Relaxed structures from a DFT study of O on As's site at the Al core of the 90° Shockley partial in AlAs (F-43m)

They can include metastable forms and reference structures, such as a clean host or a free molecule. Learned potentials proposed many of the starting structures, and made any amorphous part.

The defect in the dipole's cell (Al288As287O, charge +2, net moment 1 μB), relaxed in r2SCAN:
576
Lattice="19.6482 -19.728 0.0167 22.0094 19.728 -0.0284 0 0 16.0645" pbc="T T T"
Al 22.732 -15.992 0.014
As 15.68 -13.554 0.013
As 22.629 -13.538 0.01
Al 18.004 -12.726 0.012
Al 24.91 -12.668 0.01
As 10.991 -10.28 0.028
As 17.976 -10.263 0.01
As 24.894 -10.225 0.007
Al 13.323 -9.431 0.006
Al 20.298 -9.439 0.008
As 20.338 -6.978 0.009
As 27.231 -6.988 0.004
Al 8.631 -6.234 0.048
Al 22.658 -6.15 0.006
Al 29.542 -6.208 0.024
Al 15.717 -6.145 0.005
As 36.292 -3.795 -0.007
As 15.84 -3.686 0.004
As 22.788 -3.687 0.003
As 29.61 -3.741 0.02
Al 18.203 -2.864 0.006
Al 25.112 -2.858 -0.005
Al 3.849 -2.835 0.037
As 18.526 -0.418 0.008
As 35.48 2.831 0.012
As 21.171 2.877 -0.002
Al 16.647 3.743 -0.001
Al 23.506 3.713 -0.004
Al 37.804 3.712 -0.013
As 30.648 6.11 0.042
As 16.731 6.187 0.006
As 23.621 6.172 0.001
Al 19.032 6.999 0.001
Al 25.953 6.98 0.006
Al 32.988 6.958 0.007
As 12.151 9.426 -0.011
As 25.992 9.447 0.003
As 19.064 9.453 0.006
Al 14.455 10.219 0.029
Al 21.365 10.287 -0.002
Al 28.32 10.253 0.015
As 28.299 12.726 0.003
As 21.338 12.752 -0.008
Al 16.727 13.484 -0.002
Al 23.644 13.58 -0.006
Al 18.898 16.833 -0.023
As 8.573 -3.767 0.103
Al 30.632 3.627 0.101
As 14.435 12.666 0.075
Al 31.929 -3.017 0.232
Al 13.869 0.583 0.212
As 32.488 -0.608 0.747
Al 11.488 0.601 1.298
As 34.792 -0.618 1.75
As 12.239 -3.564 1.875
As 28.849 -0.471 1.944
Al 24.355 0.431 1.937
As 10.94 2.943 1.893
Al 6.467 3.755 1.941
As 22.062 19.32 1.948
As 16.987 -16.843 2.011
Al 19.296 -16.008 2.016
As 19.173 -13.552 2.016
As 26.061 -13.528 1.989
Al 14.476 -12.762 2.023
Al 21.478 -12.719 2.016
As 14.474 -10.277 2.018
As 21.448 -10.263 2.014
As 28.334 -10.269 1.997
Al 30.651 -9.519 2.009
Al 9.832 -9.44 2.047
Al 16.811 -9.444 2.02
Al 23.753 -9.431 2.017
As 30.645 -7.086 2.016
As 16.853 -6.974 2.024
As 23.787 -6.977 2.014
Al 19.192 -6.153 2.018
Al 26.098 -6.175 2.009
Al 12.194 -6.064 1.963
As 5.022 -3.694 2.041
As 19.323 -3.691 2.022
As 26.196 -3.714 2.003
Al 35.159 -3.05 2.018
Al 21.664 -2.854 2.008
Al 28.505 -2.93 2.019
Al 14.686 -2.817 1.992
As 21.997 -0.404 1.989
As 6.984 -0.344 1.971
Al 17.463 0.417 2.04
Al 39.365 0.437 1.954
As 4.211 2.874 2.005
As 17.729 2.87 2.01
As 24.679 2.88 1.994
Al 34.199 3.581 2.023
Al 20.042 3.704 2.009
Al 27.05 3.677 2.004
Al 13.212 3.804 1.959
As 27.131 6.147 2.011
As 34.149 6.077 2.007
As 13.28 6.234 2.001
As 20.159 6.162 2.01
Al 8.705 7.022 1.952
Al 15.593 6.99 2.013
Al 22.471 6.995 2.009
As 15.61 9.433 2.032
As 29.511 9.436 2.026
As 22.513 9.458 2.008
Al 17.907 10.255 2.015
Al 24.83 10.278 2.011
As 17.876 12.71 2.015
As 24.807 12.746 2.004
Al 20.166 13.553 2.002
Al 27.125 13.566 2.015
As 20.061 16.015 1.984
Al 22.348 16.86 1.979
As 9.859 -6.947 2.054
Al 32.937 -6.307 2.124
Al 7.316 -2.804 2.065
As 15.15 -0.402 2.066
Al 4.61 0.431 2.059
Al 29.479 6.948 2.053
As 31.765 2.781 2.157
As 32.899 -3.87 2.268
Al 31.082 0.411 2.479
As 11.611 -0.36 3.668
Al 11.148 -2.772 3.938
As 38.152 -0.419 3.908
Al 27.696 0.416 3.9
Al 35.761 0.416 3.883
Al 9.873 3.811 3.92
As 20.441 -16.848 4.026
Al 22.731 -16.005 4.028
As 15.678 -13.565 4.024
As 22.624 -13.555 4.022
Al 18.002 -12.734 4.022
Al 24.922 -12.736 4.013
As 10.994 -10.291 4.048
As 17.978 -10.272 4.022
As 24.884 -10.286 4.016
Al 27.185 -9.485 4.008
Al 13.315 -9.406 4.019
Al 20.298 -9.445 4.021
As 20.34 -6.985 4.02
As 27.186 -7.048 4.016
As 13.336 -6.91 4.001
Al 29.503 -6.336 4.025
Al 22.657 -6.152 4.019
Al 15.697 -6.121 4.03
Al 8.669 -6.037 4.038
As 29.496 -3.917 4.01
As 36.298 -3.77 4.047
As 15.789 -3.652 4.038
As 22.783 -3.694 4.014
As 8.686 -3.51 4.029
Al 3.789 -2.881 4.038
Al 18.176 -2.85 4.026
Al 25.102 -2.873 4.008
As 3.455 -0.429 4.026
As 25.389 -0.417 3.979
Al 1.132 0.43 4.002
Al 13.983 0.425 4.046
Al 20.882 0.426 4.024
As 28.206 2.839 4.035
As 14.281 2.879 3.966
As 21.184 2.877 4.012
As 35.459 2.856 4.009
As 7.577 3.019 3.984
Al 16.597 3.692 4.011
Al 23.519 3.709 4.005
Al 37.799 3.701 3.985
As 16.703 6.148 4.022
As 9.849 6.243 3.958
As 23.634 6.173 4.012
Al 32.989 6.945 4.025
Al 12.152 7.024 4.006
Al 19.011 6.972 4.017
Al 25.966 6.992 4.016
As 19.047 9.429 4.02
As 12.147 9.458 4.017
As 26.014 9.466 4.014
Al 14.464 10.211 4.047
Al 21.349 10.266 4.017
Al 28.346 10.299 4.026
As 21.316 12.727 4.011
As 28.353 12.79 4.014
Al 16.728 13.5 4.032
Al 23.619 13.552 4.009
As 23.501 16.012 3.996
Al 18.896 16.853 3.983
As 18.527 -0.405 4.073
Al 7.923 0.623 4.099
As 30.644 6.103 4.085
As 14.453 12.646 4.091
Al 30.618 3.62 4.154
Al 31.707 -3.044 4.271
As 31.192 -0.625 4.806
Al 10.438 0.643 5.541
As 28.876 -0.617 5.781
As 34.831 -0.479 5.929
Al 39.312 0.424 5.939
As 10.94 2.985 5.947
As 16.959 -16.851 6.026
Al 19.274 -16.017 6.03
As 19.162 -13.559 6.033
As 26.063 -13.529 6.031
Al 14.513 -12.724 6.033
Al 21.472 -12.732 6.031
As 14.491 -10.252 6.022
As 21.44 -10.275 6.03
As 28.336 -10.266 6.017
Al 23.748 -9.451 6.022
Al 30.648 -9.496 6.044
Al 9.823 -9.415 6.046
Al 16.825 -9.437 6.029
As 16.866 -6.973 6.023
As 23.773 -6.998 6.026
As 9.834 -6.914 6.043
Al 19.201 -6.152 6.026
Al 26.084 -6.208 6.026
Al 12.182 -6.066 6.024
As 26.158 -3.756 6.024
As 5.017 -3.702 6.029
As 19.331 -3.694 6.022
As 12.23 -3.57 6.019
Al 28.469 -3.038 6.007
Al 21.67 -2.856 6.022
Al 35.139 -2.945 6.039
Al 7.329 -2.831 6.031
As 22.005 -0.408 6.027
Al 4.525 0.433 6.037
Al 24.333 0.443 6.005
As 4.215 2.882 6.017
As 17.716 2.868 6.021
As 24.663 2.89 6.02
Al 13.262 3.744 5.994
Al 20.039 3.696 6.017
Al 27.02 3.701 6.02
Al 6.481 3.754 6.04
As 13.274 6.188 6.007
As 20.158 6.158 6.024
As 27.123 6.165 6.03
As 34.199 6.152 6.03
Al 8.708 7.022 5.981
Al 15.584 6.976 6.034
Al 22.473 6.987 6.02
As 22.513 9.451 6.022
As 29.506 9.454 6.04
Al 17.905 10.238 6.029
Al 24.83 10.271 6.022
As 17.879 12.689 6.029
As 24.802 12.737 6.014
Al 20.16 13.551 6.017
Al 27.119 13.562 6.015
As 20.045 16.015 5.999
Al 22.329 16.856 6.001
As 22.019 19.315 5.975
As 30.645 -7.059 6.054
Al 32.948 -6.296 6.111
Al 14.649 -2.792 6.061
As 6.847 -0.393 6.082
Al 17.332 0.425 6.068
Al 34.28 3.689 6.054
Al 29.468 6.973 6.068
As 15.603 9.421 6.054
As 32.92 -3.856 6.198
As 14.924 -0.339 6.173
As 31.946 2.83 6.176
Al 32.609 0.453 6.488
As 10.169 -0.425 7.748
Al 10.841 -2.811 7.948
Al 27.932 0.422 7.915
Al 35.984 0.397 7.896
As 20.434 -16.851 8.035
Al 22.724 -16.01 8.039
As 15.68 -13.556 8.045
As 22.629 -13.552 8.036
Al 18.005 -12.728 8.044
Al 24.917 -12.695 8.027
As 17.976 -10.265 8.041
As 24.897 -10.247 8.03
Al 13.323 -9.43 8.034
Al 20.297 -9.439 8.037
Al 27.206 -9.448 8.027
As 13.364 -6.952 8.009
As 20.337 -6.977 8.039
As 27.23 -6.994 8.036
Al 15.716 -6.145 8.032
Al 22.657 -6.149 8.033
As 36.292 -3.793 8.029
As 15.841 -3.686 8.023
As 22.787 -3.686 8.032
Al 3.814 -2.867 8.036
Al 18.203 -2.862 8.033
Al 25.112 -2.858 8.025
As 18.531 -0.416 8.03
As 25.545 -0.411 7.953
As 38.298 -0.429 7.99
Al 1.132 0.426 8.033
Al 20.864 0.429 8.017
As 35.481 2.828 8.046
As 7.606 2.891 8.036
As 21.173 2.879 8.029
As 28.236 2.861 8.006
As 14.382 3.016 8.025
Al 23.508 3.714 8.027
Al 37.804 3.709 8.022
Al 9.852 3.803 7.98
Al 16.671 3.763 8.035
As 9.841 6.235 7.987
As 16.741 6.202 8.042
As 23.623 6.172 8.033
Al 12.153 6.998 8.018
Al 19.041 7.005 8.035
Al 25.955 6.982 8.039
Al 32.987 6.96 8.037
As 12.152 9.433 8.024
As 25.994 9.449 8.035
As 19.063 9.456 8.04
Al 21.363 10.283 8.03
Al 28.322 10.265 8.047
As 21.327 12.744 8.026
As 28.298 12.735 8.029
Al 16.727 13.486 8.032
Al 23.632 13.566 8.021
As 23.519 16.028 8.009
Al 18.899 16.833 8.015
As 10.99 -10.276 8.053
Al 29.542 -6.212 8.056
Al 8.603 -6.136 8.053
As 8.514 -3.669 8.065
As 29.611 -3.744 8.052
As 3.487 -0.414 8.08
Al 30.632 3.628 8.133
As 30.648 6.111 8.073
Al 14.457 10.224 8.063
As 14.435 12.669 8.109
Al 7.912 0.437 8.169
Al 31.93 -3.019 8.265
Al 13.948 0.62 8.29
As 32.489 -0.61 8.779
Al 11.625 0.641 9.405
As 34.792 -0.618 9.785
As 12.265 -3.578 9.895
As 16.989 -16.842 10.048
As 19.175 -13.552 10.048
As 26.054 -13.513 10.026
Al 21.48 -12.721 10.043
As 14.474 -10.277 10.047
As 21.448 -10.264 10.042
As 28.333 -10.266 10.033
Al 30.65 -9.517 10.046
Al 16.812 -9.444 10.05
Al 23.753 -9.43 10.036
As 23.786 -6.976 10.038
As 9.856 -6.931 10.038
Al 19.192 -6.152 10.047
Al 26.098 -6.174 10.038
Al 12.202 -6.069 9.992
As 26.195 -3.713 10.033
Al 21.664 -2.853 10.037
Al 28.504 -2.93 10.049
Al 14.709 -2.818 10.018
As 28.847 -0.47 9.975
As 21.998 -0.402 10.019
Al 24.355 0.432 9.968
Al 39.373 0.438 10.014
As 4.205 2.872 10.027
As 17.743 2.872 10.044
As 24.68 2.881 10.026
As 10.949 2.958 9.96
Al 20.051 3.707 10.044
Al 27.05 3.679 10.037
Al 6.453 3.773 10.014
Al 13.219 3.817 10.008
As 27.133 6.149 10.044
As 34.149 6.078 10.036
As 13.287 6.245 10.041
As 20.165 6.166 10.044
Al 8.701 7.026 9.997
Al 22.476 6.999 10.043
As 22.516 9.462 10.041
Al 17.91 10.26 10.05
Al 24.833 10.283 10.041
As 24.81 12.751 10.034
Al 20.169 13.556 10.037
Al 27.127 13.576 10.034
As 20.064 16.018 10.025
Al 22.352 16.864 10.022
As 22.074 19.324 10.043
Al 19.298 -16.009 10.05
Al 14.477 -12.761 10.054
Al 9.829 -9.428 10.065
As 30.646 -7.085 10.051
As 16.853 -6.974 10.052
As 5.027 -3.685 10.051
As 19.323 -3.689 10.051
Al 35.159 -3.05 10.054
Al 7.321 -2.784 10.088
As 15.21 -0.416 10.119
Al 4.642 0.43 10.085
Al 17.5 0.415 10.078
Al 34.2 3.581 10.055
Al 15.599 6.998 10.05
Al 29.48 6.951 10.085
As 15.613 9.439 10.067
As 29.512 9.441 10.056
As 17.879 12.714 10.051
Al 32.938 -6.306 10.159
As 31.765 2.781 10.189
As 32.899 -3.869 10.303
As 7.007 -0.338 10.347
Al 31.081 0.411 10.509
As 11.653 -0.346 11.728
Al 27.694 0.416 11.931
Al 35.757 0.419 11.918
Al 24.911 -12.698 12.035
As 24.878 -10.257 12.043
Al 27.185 -9.474 12.041
Al 13.317 -9.409 12.05
As 27.185 -7.038 12.048
As 13.339 -6.915 12.031
Al 22.657 -6.152 12.048
Al 8.7 -6.092 12.049
As 29.495 -3.913 12.041
As 22.781 -3.693 12.044
As 8.762 -3.545 12.005
Al 25.101 -2.872 12.039
Al 3.833 -2.83 12.038
Al 11.24 -2.749 11.963
As 25.387 -0.416 12.011
As 38.145 -0.418 11.952
As 14.294 2.87 11.998
As 21.19 2.879 12.048
As 35.46 2.86 12.042
As 7.515 3.006 12.048
Al 16.601 3.692 12.042
Al 23.522 3.711 12.039
Al 37.802 3.705 12.02
Al 9.827 3.779 11.989
As 9.837 6.223 11.995
As 23.638 6.177 12.046
Al 12.139 7.015 12.043
Al 25.968 6.995 12.049
As 26.018 9.472 12.046
Al 21.358 10.278 12.049
As 21.333 12.743 12.045
As 28.362 12.797 12.039
Al 23.638 13.576 12.036
As 23.543 16.042 12.034
Al 18.897 16.855 12.021
As 20.453 -16.842 12.062
Al 22.739 -15.995 12.054
As 15.679 -13.562 12.056
As 22.625 -13.545 12.052
Al 18.004 -12.732 12.054
As 10.994 -10.289 12.067
As 17.978 -10.27 12.054
Al 20.299 -9.444 12.051
As 20.34 -6.984 12.051
Al 29.503 -6.332 12.057
Al 15.702 -6.125 12.061
As 36.299 -3.77 12.083
As 15.799 -3.658 12.069
Al 18.183 -2.85 12.059
As 3.593 -0.372 12.144
As 18.549 -0.406 12.116
Al 1.213 0.446 12.074
Al 13.999 0.409 12.079
Al 20.897 0.426 12.062
As 28.205 2.839 12.067
As 16.709 6.15 12.055
As 30.644 6.103 12.116
Al 32.989 6.947 12.052
Al 19.015 6.977 12.05
As 19.055 9.436 12.053
As 12.145 9.451 12.052
Al 14.461 10.208 12.081
Al 28.349 10.299 12.058
As 14.453 12.644 12.125
Al 16.728 13.5 12.067
Al 30.618 3.621 12.185
Al 31.706 -3.041 12.304
Al 7.741 0.62 12.651
As 31.188 -0.623 12.837
Al 10.213 0.581 13.473
As 28.874 -0.616 13.812
As 28.342 -10.247 14.05
Al 28.468 -3.036 14.039
As 34.821 -0.479 13.958
Al 24.336 0.442 14.041
Al 39.322 0.432 13.969
As 10.935 2.901 13.965
Al 13.228 3.716 14.012
Al 6.465 3.878 14.046
As 13.268 6.168 14.036
Al 8.718 7.044 14.009
As 24.824 12.768 14.046
Al 20.167 13.558 14.049
Al 27.15 13.574 14.048
As 20.062 16.023 14.031
Al 22.349 16.87 14.032
As 22.038 19.326 14.004
As 16.968 -16.845 14.059
Al 19.285 -16.011 14.063
As 19.164 -13.554 14.066
As 26.054 -13.432 14.064
Al 14.512 -12.722 14.066
Al 21.474 -12.726 14.063
As 21.44 -10.27 14.063
As 14.49 -10.25 14.056
Al 30.652 -9.487 14.076
Al 9.832 -9.438 14.077
Al 16.826 -9.436 14.062
Al 23.745 -9.441 14.057
As 30.647 -7.051 14.086
As 16.866 -6.973 14.058
As 23.772 -6.99 14.06
As 9.85 -6.941 14.074
Al 32.95 -6.293 14.144
Al 19.202 -6.153 14.06
Al 26.083 -6.203 14.059
Al 12.195 -6.075 14.059
As 26.156 -3.753 14.057
As 19.332 -3.695 14.058
As 5.07 -3.629 14.061
As 12.253 -3.578 14.056
Al 7.487 -3.356 14.056
Al 21.672 -2.859 14.057
Al 35.137 -2.943 14.07
Al 14.669 -2.796 14.096
As 22.01 -0.41 14.067
Al 17.343 0.425 14.103
Al 4.801 0.537 14.109
As 4.228 2.934 14.056
As 17.718 2.868 14.054
As 24.664 2.889 14.055
Al 20.04 3.699 14.051
Al 27.021 3.7 14.053
Al 34.279 3.692 14.085
As 20.162 6.163 14.056
As 27.123 6.164 14.063
As 34.198 6.156 14.06
Al 15.575 6.967 14.063
Al 22.477 6.997 14.052
Al 29.468 6.969 14.1
As 15.604 9.415 14.086
As 22.524 9.465 14.054
As 29.508 9.451 14.071
Al 17.905 10.238 14.061
Al 24.844 10.287 14.054
As 17.885 12.69 14.061
As 32.918 -3.853 14.23
As 14.942 -0.349 14.203
O 6.614 0.237 14.171
As 31.945 2.833 14.208
Al 32.603 0.455 14.52
As 10.001 -0.463 15.699
Al 7.668 0.45 15.729
Al 27.933 0.421 15.949
Al 35.977 0.399 15.92
As 13.364 -6.951 16.05
Al 10.856 -2.794 15.964
As 3.583 -0.378 16.046
As 25.547 -0.412 15.989
As 38.287 -0.431 16.004
Al 1.184 0.441 16.032
As 7.585 2.909 15.995
As 28.236 2.86 16.039
As 14.353 2.98 16.045
Al 9.852 3.779 15.958
As 9.837 6.218 16.009
Al 12.147 6.989 16.04
As 23.552 16.047 16.036
As 20.447 -16.842 16.069
Al 27.208 -9.44 16.06
Al 20.861 0.427 16.054
